Simulation summary

Crystal & System & Method & Remark & Result \\
\hline
4H-carborundum & defect pair of a vanadium-on-silicon substitution and a silicon vacancy, hk configuration on the Si sublattice, M = 0 μB (q = +1) and 1 μB (q = 0), metastable geometry in the +1 charge state & HISS + one-dimensional multiphonon theory with HSE06 coupling & the same atoms are lower as another defect; the spin is unsure; may be a broken-symmetry spin state; a lower electronic state was found; such values missed their lab check badly, and real capture can be far faster & direct NMP hole capture cross section, 300 K, charge state 0 1.5e-15 cm² \\
hexagonal gallium(III) nitride & defect pair of a phosphorus-on-nitrogen substitution and a gallium vacancy (P$_{N}$–V$_{Ga}$), μ$_{tot}$(q = -2) = 1 μB, μ$_{tot}$(q = -3) = 0 μB & DD-r2SCAN + one-dimensional multiphonon theory with HSE06 coupling & the same atoms are lower as another defect; such values missed their lab check badly, and real capture can be far faster & electron trapping cross-section at 300 K, direct multiphonon mechanism, trap charge -2 before capture 1.4e-19 cm² \\